La10In3Sb3 (lanthanum indium antimonide) (P-62m), neutral Sb self-interstitial, 32-atom host supercell by vdW-DF-C09 -> DOS within ~0.4 eV of EF 1.162 states/eV per atom
B5P2AsBi2 (P1) by PET-MAD-S 1.6 (machine-learned potential) -> Voigt–Reuss–Hill shear modulus 101.9 GPa, E_VRH 238.8 GPa, largest normal-mode wavenumber at the simulation cell's Brillouin-zone center 712.2 cm^-1, isotropic Poisson ratio (VRH) 0.171, isotropic aggregate VP 6.182 km/s, transverse sound velocity vt of the polycrystalline aggregate 3.893 km/s
TaMo2S3Se3 (Cm) by rVV10 -> E_f -0.83 eV atom⁻¹
Zr2GaC (zirconium gallium carbide) (R3m), (11-20) face, film 6.6 angstroms in thickness by HISS (remark: doubtful: it includes the strain energy of another functional's geometry) -> surface energy per unit area 2.08 J m-2
Yb-Cu-Cd compound Yb5Cu2Cd (I4/mcm), neutral Cd-site vacancy, 32-atom supercell, elemental reference states by HSE06 (remark: doubtful: it includes the strain energy of another functional's geometry) -> energy of formation 1.13 eV
C15 Laves phase TaV2 by r2SCAN+rVV10+SOC -> DOS within ~0.4 eV of EF 1.239 states/eV per atom
ScZr4 (C2/m), Ti substituting for Zr, 1 in 24 by MACE-MPA-0 (machine-learned potential) -> substitution energy E_sub 0.22 eV
Pt-Pd-Sn compound Pt2Pd2Sn, slab cut parallel to the (100) plane, film thickness ca. 9 Å, Miller indices {100} in the underlying tetragonal lattice, Cu substitution at the outermost Pd positions by PBEsol -> work function Φ 4.85 eV
In2NP (P3m1), neutral P vacancy (site 1 of 2), 32-atom cell, from the pure elements by LDA (remark: doubtful: it includes the strain energy of another functional's geometry) -> energy of formation 1.24 eV
MgHf12Al3 (P4/mmm) by r2SCAN+D3(BJ) -> DOS within ~0.4 eV of EF 0.754 states/eV per atom
(11-20)-oriented CdGaSbSe surface (R3m), film 6.5 angstroms in thickness by r2SCAN -> CBM depth below vacuum 4.18 eV
(010)-oriented Li3SbNi2O6 surface (C2/m), film 13.4 angstroms in thickness by HSE06 -> net magnetic moment μ 0.33 μB per atom
TiMo3 (Cmmm), (010) surface, 6.7 Å film by PBEsol -> surface energy per unit area 2.91 J m-2
(110)-oriented sodium peroxide surface (Cmce), film 8.6 angstroms in thickness by TASK (remark: doubtful: the cell, or its vacuum, may be too small for this result) -> calculated band gap 2.88 eV
HfSnPt2Se8 (hafnium tin platinum selenide) (C2/m), neutral Se-site vacancy (site 1 of 4), 24-atom supercell, elemental reference states by HSE06 (remark: doubtful: it includes the strain energy of another functional's geometry) -> energy of formation 2.11 eV
Rb2NiCl5 (rubidium nickel chloride) (I4mm), (100) face, film 14.1 angstroms in thickness by PBEsol -> valence band maximum below the vacuum level 6.23 eV